Simulation summary

r2SCAN+rVV10 run on MoPt2-type Ni2V, uniaxial [001] strain of +3% finished: density of states within about 0.2 eV of the Fermi level = 0.806 states/eV per atom, mean Fermi velocity = 3.554 10⁵ m/s, energy relative to the unstrained cell = 7.932 meV/atom, uniaxial stress, positive in tension = 7.443 GPa
HSE06 run on GaScAg in P63/mmc, No. 194 finished: energy of formation = -0.4 eV per atom
PET-OMat-S (machine-learned potential) run on Al2Co3Ti in P4/mmm, No. 123 finished: elastic constant C44 = 104.9 GPa, Poisson's ratio (Hill average) = 0.308, longitudinal speed of sound in a polycrystal = 6.509 km/s, transverse speed of sound in a polycrystal = 3.425 km/s, elastic Debye temperature = 495.5 K
r2SCAN run on In2Y2SeS5 in P1, No. 1 finished: density = 4.376 g/cm³, mean distance to the nearest neighbour = 2.601 Å, lattice constant a = 6.798 Å, lattice constant b = 6.832 Å, lattice constant c = 7.164 Å, mean distance from Se to its 4 nearest neighbours = 2.799 Å
SCAN run on Zr2ScMg in Pmm2, No. 25 finished: density of states within about 0.2 eV of the Fermi level = 0.929 states/eV per atom, mean Fermi velocity = 2.416 10⁵ m/s
PBEsol run on Ga2BP3 in Imm2, No. 44 finished: longitudinal speed of sound in a polycrystal = 7.072 km/s, transverse speed of sound in a polycrystal = 4.229 km/s, elastic Debye temperature = 543.5 K
PET-OMAD-S (machine-learned potential) run on Ga3BP4 in Pmm2, No. 25 finished: elastic Debye temperature = 475.1 K
Stillinger-Weber (force field) run on Zn4HgTe5 in R3m, No. 160, uniaxial [1-100] strain of -1.5% (remark: without LO-TO splitting) finished: top optical phonon = 277 cm⁻¹
PBEsol+D3(BJ) run on CaF2 in P42/mnm finished: calculated smallest direct gap = 6.830 eV [expt.: CaF2 (fluorite, Fm-3m): smallest direct gap 11.7 eV (single crystal, Γ15-Γ1 interband transition, above exciton peak, reflection spectra)]
r2SCAN+D3(BJ) run on Al2GaScO6 in R3m, No. 160 finished: volume = 10 Å³ per atom
HISS run on AlGa4PSb4 in R3m, No. 160 finished: volume = 27 Å³ per atom
BEEF-vdW run on TiSiC2 in P-4m2, No. 115 finished: mean electron mass = 0.54 electron masses
PBEsol run on Lu2S2Se in Immm, No. 71 finished: mean electronic relative permittivity = 7.021, long-wavelength refractive index (mean over directions) = 2.650
SCAN0 run on Rb2AsAgCl6 in Fm-3m, No. 225, with the lattice vectors of Rb2ScAgCl6 finished: calculated band gap = 2.9 eV
RS-DDH run on Al2Sc2InYN6 in Cm, No. 8 finished: calculated band gap = 2.1 eV
rSCAN run on CoNiCuAl2 in P3m1, +4.5% shear strain between [0001] and [1-100] finished: density of states within about 0.2 eV of the Fermi level = 0.541 states/eV per atom
HSE12s run on TiW2Ta in Pm, No. 6 finished: volume = 16 Å³ per atom
r2SCAN+rVV10 run on Cs2PbBr4 in C2/m, -2% biaxial strain in the (010) plane finished: calculated smallest direct gap = 3.301 eV
PBEsol run on Al2PSb in P3m1, +1.5% uniaxial strain along [11-20] finished: energy relative to the unstrained cell = 1.555 meV/atom, uniaxial stress, positive in tension = 1.362 GPa
PET-OMAD-S (machine-learned potential) run on Zr4Hf2BC3 in C2, No. 5 finished: shear modulus (Hill average) = 91.79 GPa, Young's modulus (Hill average) = 226.6 GPa, highest zone-centre vibration of the computed cell = 587.2 cm⁻¹, energy of mixing from HfZr2C2 and HfZr2B2 in the Immm structure = 7.121 meV/atom, Poisson's ratio (Hill average) = 0.234, longitudinal speed of sound in a polycrystal = 5.670 km/s
MS-PBEl run on SnSi3 in R3m, No. 160 finished: volume = 24 Å³ per atom
LAK run on Hg3CdTe4 in I-42m, No. 121, under 3 GPa pressure finished: calculated band gap = 0.0 eV
N12 run on TlLiS in P3m1, No. 156 (remark: without LO-TO splitting) finished: top optical phonon = 377 cm⁻¹
PBEsol run on Ni5Ir in Cmmm, No. 65, -2.25% biaxial (010) strain at constant perpendicular cell length finished: density of states within about 0.2 eV of the Fermi level = 1.758 states/eV per atom, spin polarisation near the Fermi level = -19.90 %, largest spin moment on one atom = 0.443 μB, energy relative to the unstrained cell = 19.99 meV/atom, mean in-plane stress, positive in tension = -13.45 GPa